DFT results

reaction MoI4(g) + 1/2 Si2H6(g) → Mo(s) + SiI4(g) + 3/2 H2(g)
functional: rev-vdW-DF2
remark: this method missed its lab check, putting depositions too far uphill
electronic reaction energy: -1.78 eV
reaction free energy with each gas at 1 bar (200 °C): -2.13 eV
reaction free energy with each gas at 1 bar (300 °C): -2.20 eV
reaction free energy with each gas at 1 bar (400 °C): -2.26 eV

reaction 14 Mo(s) + Mo(CO)6(g) → 6 Mo2C(s) + 3 MoO2(s)
functional: RPBE//rev-vdW-DF2
remark: this method missed its lab check, putting depositions too far uphill
electronic reaction energy: -7.84 eV
reaction free energy with each gas at 1 bar (200 °C): -6.15 eV
reaction free energy with each gas at 1 bar (300 °C): -5.75 eV
reaction free energy with each gas at 1 bar (400 °C): -5.36 eV

reaction Ni(acac)2(g) + 2 SiH3CH3(g) → NiSi2(s) + 2 CH3C(O)CHCCH2(g) + 2 HCHO(g) + 5 H2(g), acac: acetylacetonate
functional: RPBE//rev-vdW-DF2
remark: this method missed its lab check, putting depositions too far uphill
electronic reaction energy: 5.80 eV
reaction free energy with each gas at 1 bar (200 °C): 0.94 eV
reaction free energy with each gas at 1 bar (300 °C): 0.11 eV
reaction free energy with each gas at 1 bar (400 °C): -0.74 eV

the reaction Ir(MeCp)(chd)(g) + 63/2 N2O(g) → Ir(s) + 12 CO2(g) + 63/2 N2(g) + 15/2 H2O(g), chd: 1,3-cyclohexadiene
functional: r2SCAN+rVV10//rev-vdW-DF2
remark: this method missed its lab check, putting depositions too far uphill
electronic reaction energy: -78.57 eV
reaction free energy with each gas at 1 bar (200 °C): -93.31 eV
reaction free energy with each gas at 1 bar (300 °C): -96.10 eV
reaction free energy with each gas at 1 bar (400 °C): -98.94 eV

the reaction TaI5(g) + 7/3 [AlI3]2(g) + 7 H2(g) → Al3Ta(s) + 5/3 AlI3(g) + 14 HI(g)
functional: rev-vdW-DF2
remark: this method missed its lab check, putting depositions too far uphill
electronic reaction energy: 12.60 eV
reaction free energy with each gas at 1 bar (200 °C): 8.23 eV
reaction free energy with each gas at 1 bar (300 °C): 7.43 eV
reaction free energy with each gas at 1 bar (400 °C): 6.64 eV

reaction Rh(MeCp)(chd)(g) + 6 (CH3)2NNH2(g) → Rh(s) + C6H6(g) + 6 CH3NCH2(g) + 6 HCN(g) + 21/2 H2(g), chd: 1,3-cyclohexadiene
functional: optB88-vdW//rev-vdW-DF2
remark: this method missed its lab check, putting depositions too far uphill
electronic reaction energy: 9.79 eV
reaction free energy with each gas at 1 bar (200 °C): -4.67 eV
reaction free energy with each gas at 1 bar (300 °C): -7.05 eV
reaction free energy with each gas at 1 bar (400 °C): -9.47 eV

reaction of gaseous MoF5 with 13/2 SiH2Cl2(g) to give solid MoSi2, 13/4 SiCl4(g), 5/4 SiF4(g) and 13/2 H2(g)
functional: RPBE//rev-vdW-DF2
remark: this method missed its lab check, putting depositions too far uphill
electronic reaction energy: -6.20 eV
reaction free energy with each gas at 1 bar (200 °C): -7.22 eV
reaction free energy with each gas at 1 bar (300 °C): -7.39 eV
reaction free energy with each gas at 1 bar (400 °C): -7.57 eV

reaction 1/2 [RuCl2(CO)3]2(g) + HCOOH(g) → Ru(s) + CO2(g) + 3 CO(g) + 2 HCl(g)
functional: optB88-vdW//rev-vdW-DF2
remark: this method missed its lab check, putting depositions too far uphill
electronic reaction energy: 3.23 eV
reaction free energy with each gas at 1 bar (200 °C): -0.17 eV
reaction free energy with each gas at 1 bar (300 °C): -0.79 eV
reaction free energy with each gas at 1 bar (400 °C): -1.41 eV

reaction 8 IrSi(s) + Si2H6(g) → 2 Ir4Si5(s) + 3 H2(g)
functional: RPBE//rev-vdW-DF2
remark: not checked against measurements
electronic reaction energy: -1.18 eV
reaction free energy with each gas at 1 bar (200 °C): -1.96 eV
reaction free energy with each gas at 1 bar (300 °C): -2.11 eV
reaction free energy with each gas at 1 bar (400 °C): -2.25 eV

W(CH3)6(g) + Si2H6(g) → WSi2(s) + 3 H2(g) + 6 CH3(g)
functional: rev-vdW-DF2
remark: this method missed its lab check, putting depositions too far uphill
electronic reaction energy: 6.06 eV
reaction free energy with each gas at 1 bar (200 °C): 0.79 eV
reaction free energy with each gas at 1 bar (300 °C): -0.16 eV
reaction free energy with each gas at 1 bar (400 °C): -1.11 eV

reaction 3 Rh(Me-amd)(CO)2(g) + 4/3 Si3H8(g) → Rh3Si4(s) + 3/2 CH3CHNCH3(g) + 3/2 CH3NCCH2(g) + 3 HCN(g) + 6 CO(g) + 25/3 H2(g), Me-amd: N,N'-dimethylacetamidinate
functional: RPBE//rev-vdW-DF2
remark: this method missed its lab check, putting depositions too far uphill
electronic reaction energy: 5.14 eV
reaction free energy with each gas at 1 bar (200 °C): -6.29 eV
reaction free energy with each gas at 1 bar (300 °C): -8.33 eV
reaction free energy with each gas at 1 bar (400 °C): -10.38 eV

reaction TaCp(CO)4(g) + Si2Cl6(g) + 11/2 H2(g) → TaSi2(s) + 5/2 C2H4(g) + 4 CO(g) + 6 HCl(g)
functional: optB88-vdW//rev-vdW-DF2
remark: this method missed its lab check, putting depositions too far uphill
electronic reaction energy: 7.34 eV
reaction free energy with each gas at 1 bar (200 °C): 3.52 eV
reaction free energy with each gas at 1 bar (300 °C): 2.71 eV
reaction free energy with each gas at 1 bar (400 °C): 1.92 eV